First-principles data

r²SCAN gives Au₁₁SnSr (C2/m) a net magnetic moment μ of 0.00 μ_B/atom. optB86b-vdW predicts that ilmenite-type O₃TiZn has a net magnetic moment μ of 0.00 μ_B/atom. r²SCAN predicts that MoP₁₆Pt₁₆Y₁₅ (Fmm2) has a calculated density of 9.30 g/cc, an energy relative to competing phases of 38 meV atom⁻¹, a crystal binding energy relative to isolated atoms of 5.85 eV atom⁻¹ and a density of states at the Fermi level of 0.35 per eV per atom. r²SCAN gives Bi₄O₈Sr (P1̄) a modulus of rigidity (G) of 22 GPa and an elastic modulus (E) of 55 GPa. r²SCAN+rVV10 predicts that the (210) surface of Rb3NbTe2Se2 (Pnma) has an E_surf of 0.28 J/m2. r²SCAN gives Ni₃SiZr₂(101̄0) (P6₃/mmc) (remark: on (10−10), nearest to Ni and Zr) a r2SCAN E_act for H₂O_ads dissociation of 0.11 eV, an adsorption energy ΔE_ads of H₂O dissociated into neighboring fragments, calculated with r2SCAN of -2.96 eV and a r2SCAN TS energy for H₂O dissociation relative to the gas-phase molecule and clean surface of -1.045 eV. Experiment gives HfO3Pb (orthorhombic perovskite, Pbam) a bulk modulus of 142 GPa. r²SCAN predicts that cubic perovskite HfO₃Pb has a bulk modulus B of 179 GPa. Measurements on CHf (Fm-3m) find a formation enthalpy of -230.3 kJ/mol, or -1.193 eV/atom (B1, 298 K). r²SCAN predicts that rock-salt CHf (Fm3̄m) has a formation energy of -1.08 eV atom⁻¹. r²SCAN predicts that Al₂Gd₃Pd₆(3 1 0) (Im3̄m) has an E_surf of 1.44 J/m2. Experimentally, Al3Sc (Pm-3m) has a density of 3.032 g/cm³ (X-ray density). r²SCAN+rVV10 predicts that L12 Al₃Sc has a calculated density of 3.08 g/cc, a crystal binding energy relative to isolated atoms of 4.35 eV atom⁻¹ and a density of states at the Fermi level of 0.296 per eV per atom. r²SCAN predicts that DyTiSi (P4/nmm) (no spin) has an average volume per atom of 20.4 Å³/atom. r²SCAN+rVV10 gives D0a NbPt₃(1 0 2) an E_surf of 2.61 J/m2. r²SCAN gives the (110) surface of In2SbSe (P4/mmm) a molecular H₂O adsorption energy (DFT, r2SCAN) of -0.32 eV. HSE06 gives In3VO6 (Ia-3) a theoretical band gap of 2.19 eV. r²SCAN+rVV10 gives La₃LiTe₄ (I4/mmm) a modulus of rigidity (G) of 26 GPa and an elastic modulus (E) of 66 GPa. the study of a defect (r²SCAN+rVV10, against HSE06's band edges, with one trapped carrier's self-interaction removed) gives Ag on Mg's site in MgZn4Te5 (P3m1) a defect formation energy at mid-gap under the most favorable growth conditions of -0.02 eV.